PBEsol predicts that the band of the Si-O stretch of OH bonded to Si (mixed with the bend of OH bonded to Si; motion of the slab's own bonds; the higher in wavenumber of 2 such; 2 modes per cell) at the reacting site after the step O-H* + SiMe3(OMe) → O-SiMe2(OMe)* + CH4 on α-cristobalite SiO2(101) with 4.9 single silanols per nm² (1.6 nm² cell) (remark: the product may have lower forms) has an average interatomic distance in the bonds that stretch of 1.625 Å.